## ZrPd₅Si (P4/mmm, #123)
r²SCAN results
cell volume per atom: 15.7 Å³/atom

## AgGe₂As₃ (Cc, #9)
r²SCAN+rVV10 results
K0: 67 GPa

## Pt₁₇Zn₄Sb₂S (P4mm, #99), NM calculation
r²SCAN results
formation energy: -0.29 eV atom⁻¹

## La₃In₅O₁₂ (Ia3̄d, #230), (100) slab
r²SCAN results
remark: may be polar
specific surface energy: 1.30 J m-2

## RbGdO₂ (R3̄m, #166)
HSE results
calculated band-gap energy: 4.98 eV

## La₂Ni₃IrSi₄ (P4mm, #99)
r²SCAN results
remark: −1.70 eV on another face
r²SCAN ΔE_ads(F): -2.219 eV

## Cs₂HoF₅ (Pnma, #62)
r²SCAN+rVV10 results
formation energy: -3.81 eV atom⁻¹

## ScVO3 (Pnma)
r²SCAN+U results
mass density: 4.62 g/cc
formation energy ΔEcp relative to the most competing phases: 35 meV per atom

## Co3Ga2 (P4/mmm)
r²SCAN results
current spin polarization (I_maj − I_min)/(I_maj + I_min): 35 %
minimum plasma energy ħω_p over all directions: 2.62 eV
largest principal value of the plasma frequency tensor: 4.92 eV
ρλ product: 12.8 10⁻¹⁶ Ω m²
minimum ρλ over the transport axes: 9.5 10⁻¹⁶ Ω m²
ρλ along the worst axis: 41.3 10⁻¹⁶ Ω m²

## Y₃SnN₂ (P6₃/mmc, #194)
r²SCAN results
K0: 116 GPa

## Bi₄MgTe₇ (P3̄m1, #164)
optB86b-vdW results
cell volume per atom: 33.4 Å³/atom

## NaCa8Mn15Sb16 (Cm)
r²SCAN+rVV10 results
shear modulus of elasticity: 24 GPa
E: 61 GPa